PBE run on gallium aluminum arsenide (Ga4Al3As7) (space group #8), Cm ordering, 52% unlike pairs finished: total energy with respect to the Cm configuration with 48% unlike-atom pairs = 0.214 meV atom⁻¹
LDA run on In2TeSe (space group Cm) (remark: doubtful: it includes the strain energy of another functional's geometry) finished: total energy with respect to the Cm configuration with 48% unlike-atom pairs = 4.258 meV atom⁻¹
r²SCAN run on magnesium zinc oxide (Mg3Zn4O7) (space group #8), Cm ordering, 43% unlike pairs finished: total energy with respect to the Cm configuration with 48% unlike-atom pairs = 0.769 meV atom⁻¹